Calculated properties

CoPt2 (space group Immm), spins up-down-up-down / LDA / density of states within about 0.4 eV of the Fermi level 1.408 states/eV per atom / largest spin moment on one atom 1.744 μB / energy relative to the parallel start 49.12 meV per Co atom
HfO2 (space group P42/nmc), +3% shear strain between [001] and [110] / mTASK / calculated smallest direct gap 6.387 eV [measured: unstrained HfO2 (phase not stated): smallest direct gap 5.9 eV]
InGa$_{4}$AlAs$_{6}$ (space group #25) / PBEsol / mean electron mass 0.03 electron masses
ordered In$_{0.75}$Ga$_{0.25}$P$_{0.5}$Sb$_{0.5}$ (space group #38) / r²SCAN / volume 28.7 Å³ per atom